First-principles data

## WAl5 [P6322]
PBEsol with spin–orbit coupling results
ħω_p: 3.9 eV
square root of the mean-square Fermi velocity: 0.73 ×10⁶ m/s
total DOS at the Fermi level (both spins): 0.16 per eV per atom
λep: 0.16
transport e-ph coupling strength (λtr): 0.16
median phonon energy weighted by α_tr²F(ω)/ω: 26 meV

## GaAl2C [P63/mmc]
DFT-r2SCAN results
ħω_p: 5.6 eV
square root of the mean-square Fermi velocity: 1.05 ×10⁶ m/s
total DOS at the Fermi level (both spins): 0.15 per eV per atom
λep: 0.64
transport e-ph coupling strength (λtr): 0.55
median phonon energy weighted by α_tr²F(ω)/ω: 9.7 meV

## InNb₈ [I4/mmm]
DFT-r2SCAN results
ħω_p: 4.5 eV
square root of the mean-square Fermi velocity: 0.38 ×10⁶ m/s
ω_log: 14 meV
λ-weighted rms phonon frequency √⟨ω²⟩: 17 meV
EPC constant λ × second moment of the phonon energy ⟨ω²⟩: 270 meV²
median phonon energy weighted by α²F(ω)/ω: 15 meV

## Au₂Sc [I4/mmm]
PBEsol with spin–orbit coupling results
ħω_p: 4.4 eV
square root of the mean-square Fermi velocity: 0.62 ×10⁶ m/s
ω_log: 11 meV
λ-weighted rms phonon frequency √⟨ω²⟩: 17 meV
EPC constant λ × second moment of the phonon energy ⟨ω²⟩: 49 meV²
median phonon energy weighted by α²F(ω)/ω: 11 meV